DFT results

## wurtzite cadmium telluride in P63mc, +3% biaxial strain parallel to (11-20), zero out-of-plane strain
Stillinger-Weber (force field) results
energy relative to the unstrained cell: 12.38 meV/atom
mean in-plane stress, positive in tension: 1.821 GPa

## delafossite YCuO2 in R-3m, -1% uniaxial strain along [11-20]
DFT (PBEsol) results
energy relative to the unstrained cell: 0.708 meV/atom
uniaxial stress, positive in tension: -1.511 GPa

## Na2CuAs in Cmcm, -1% uniaxial strain along [001]
SevenNet-l3i5 (machine-learned potential) results
energy relative to the unstrained cell: 0.246 meV/atom
uniaxial stress, positive in tension: -0.370 GPa

## rock-salt tantalum carbide, biaxially strained by -1.6% in the (110) plane
hybrid DFT (HSE06) results
remark: doubtful
energy relative to the unstrained cell: 13.09 meV/atom

## AgF (silver fluoride) in P63/mmc, biaxially strained by -2.4% in the (0001) plane
DFT (r2SCAN) results
energy relative to the unstrained cell: 2.607 meV/atom
mean in-plane stress, positive in tension: -1.316 GPa

## MgY3C in Pm-3m, +1% uniaxial strain parallel to [110]
SevenNet-0 (machine-learned potential) results
energy relative to the unstrained cell: 0.536 meV/atom
uniaxial stress, positive in tension: 0.693 GPa

## In2BiSbS2 in Cm, -1% uniaxial strain along [010]
SevenNet-0+D3(BJ) (machine-learned potential) results
energy relative to the unstrained cell: 0.151 meV/atom
uniaxial stress, positive in tension: -0.184 GPa

## Lu2Ti2O7 (lutetium titanate) in C2/m, +3% uniaxial strain parallel to [001]
DFT (PBEsol) results
energy relative to the unstrained cell: 4.871 meV/atom
uniaxial stress, positive in tension: 3.777 GPa

## Bi4As2Se3 in P-3m1, -3% uniaxial strain parallel to [1-100]
r²SCAN+D3(BJ) results
energy relative to the unstrained cell: 6.431 meV/atom
uniaxial stress, positive in tension: -2.413 GPa

## Ga2O3 in Pbcn, +2% uniaxial strain along [001]
DFT (PBEsol) results
energy relative to the unstrained cell: 3.124 meV/atom
uniaxial stress, positive in tension: 5.203 GPa

## In4SnO8 in C2/m, -2.4% uniaxial strain parallel to [001]
r²SCAN+rVV10 results
energy relative to the unstrained cell: 2.601 meV/atom
uniaxial stress, positive in tension: -2.393 GPa

## Cu4TiTe4 in I-42m, +1.5% strain along [110], no Poisson relaxation
DFT (PBEsol) results
energy relative to the unstrained cell: 1.685 meV/atom
uniaxial stress, positive in tension: 1.550 GPa

## ordered Sc0.5In0.25Al0.25N in Cmmm, biaxially strained by -2% in the (100) plane
DFT-LDA results
energy relative to the unstrained cell: 13.50 meV/atom
mean in-plane stress, positive in tension: -10.44 GPa

## Si3C in P-3m1, +2% uniaxial strain parallel to [11-20]
MEAM (force field) results
energy relative to the unstrained cell: 3.475 meV/atom
uniaxial stress, positive in tension: 3.713 GPa

## Tl2ZrF6 in P-3m1, biaxially strained by +3% in the (0001) plane
DFT (r2SCAN) results
energy relative to the unstrained cell: 4.633 meV/atom
mean in-plane stress, positive in tension: 1.387 GPa

## In3AlN4 in P-43m, -1% biaxial strain in the (001) plane
PET-MAD-S 1.6 (machine-learned potential) results
energy relative to the unstrained cell: 1.561 meV/atom
mean in-plane stress, positive in tension: -1.812 GPa

## KInS in P21/m, biaxially strained by +3% in the (001) plane
OFR2 results
energy relative to the unstrained cell: 3.173 meV/atom
mean in-plane stress, positive in tension: 0.720 GPa

## GaAlN2 in R3m, +2% biaxial strain in the (0001) plane
SCAN results
energy relative to the unstrained cell: 12.82 meV/atom
mean in-plane stress, positive in tension: 9.100 GPa

## thortveitite (scandium disilicate) in C2/m, biaxially strained by +3% in the (100) plane
mBEEF results
energy relative to the unstrained cell: 16.48 meV/atom
mean in-plane stress, positive in tension: 7.663 GPa

## SeS2 (selenium disulfide) in C2, +1.5% strain along [010], no Poisson relaxation
r²SCAN+D3(BJ) results
energy relative to the unstrained cell: 0.138 meV/atom
uniaxial stress, positive in tension: 0.224 GPa

## SnGe in P3m1, +0.75% biaxial strain in the (11-20) plane
DFT (r2SCAN) results
energy relative to the unstrained cell: 1.254 meV/atom
mean in-plane stress, positive in tension: 0.918 GPa

## AgGaTe2 (silver gallium telluride) in I-42d, [100], [001] shear strain component = +3.6%
PET-OMAD-S+D3(BJ) (machine-learned potential) results
energy relative to the unstrained cell: 2.826 meV/atom
shear stress: 0.848 GPa

## OsSi4P4 in P1, -1.5% uniaxial strain parallel to [010]
DFT (r2SCAN) results
energy relative to the unstrained cell: 2.778 meV/atom
uniaxial stress, positive in tension: -3.517 GPa

## TaPtAl in F-43m, -3.6% uniaxial strain parallel to [110]
EAM (force field) results
energy relative to the unstrained cell: -18.22 meV/atom
uniaxial stress, positive in tension: 4.865 GPa

## CsSrH2F in P4/mmm, +3% biaxial strain in the (001) plane
r²SCAN+D3(BJ) results
energy relative to the unstrained cell: 6.117 meV/atom
mean in-plane stress, positive in tension: 1.389 GPa

## ordered Ge0.5Si0.5O2 in Cmmm, [001], [100] shear strain component = +3%
LAK results
energy relative to the unstrained cell: 5.799 meV/atom
shear stress: 7.115 GPa

## ordered Cd0.25Hg0.25Zn0.5S in P-42m, [110], [001] shear strain component = +5.4%
Hartree-Fock+SOC results
energy relative to the unstrained cell: 8.270 meV/atom
shear stress: 1.998 GPa

## TaAs (tantalum arsenide) in I41md, [001], [110] shear strain component = +1.5%
hybrid DFT (HSE06) results
energy relative to the unstrained cell: 0.921 meV/atom
shear stress: 1.222 GPa

## 27R-SiC in R3m, +3% uniaxial strain along [1-100]
DFT (r2SCAN) results
energy relative to the unstrained cell: 14.01 meV/atom
uniaxial stress, positive in tension: 14.34 GPa

## SrThCl6 in R-3, [11-20], [0001] shear strain component = +2.25%
r²SCAN+D4 results
energy relative to the unstrained cell: 0.578 meV/atom
shear stress: 0.257 GPa

## MgIn2Se4 (magnesium indium selenide) in I-42m, biaxially strained by +1.6% in the (110) plane
DFT (r2SCAN) results
energy relative to the unstrained cell: 3.177 meV/atom
mean in-plane stress, positive in tension: 1.083 GPa

## Cd3Hg3Se2Te4 in Cm, -1.2% uniaxial strain parallel to [010]
Stillinger-Weber (force field) results
energy relative to the unstrained cell: 0.731 meV/atom
uniaxial stress, positive in tension: -0.618 GPa